Calculated properties

hybrid DFT (HSE06) gives interstitial H near the interfaces of the HfO2/SiO2 stack on Si(001) (interface 1: SiO2/top Si(001) face, depth into amorphous SiO2: 1.4 Å, bonded neighbors: 2 Si (charge +1), 1 Si (charge -1)) (remark: one site in one model; its rebonding leaves an atom further out short of a bond; its depth differs with its charge; this method missed its lab check) a +1/0 CTL with respect to the VBM of Si of 0.59 eV, a CTL (+1/0) depth below the Si CBM of 0.54 eV, a thermodynamic transition level ε(+1/0) relative to the valence band maximum of amorphous SiO2 of 4.44 eV, an Ec − E(+1/0), amorphous SiO2 of 3.03 eV, a thermodynamic transition level ε(+1/0) relative to the valence band maximum of amorphous HfO2 of 3.79 eV and an Ec − E(+1/0), amorphous HfO2 of 1.77 eV. hybrid DFT (HSE06) predicts that N on O's site near the interface of SiO2 on Si(001) (within a-SiO2, 0.5 Å beyond interface 2, first shell of 2 Si) (remark: one site in one model; one charge is only metastable; includes a wider rearrangement of the stack; this method missed its lab check) has a +1/0 CTL with respect to the VBM of Si of -0.83 eV, a CTL (+1/0) depth below the Si CBM of 1.95 eV, a thermodynamic transition level ε(+1/0) relative to the valence band maximum of amorphous SiO2 of 3.03 eV and an Ec − E(+1/0), amorphous SiO2 of 4.44 eV.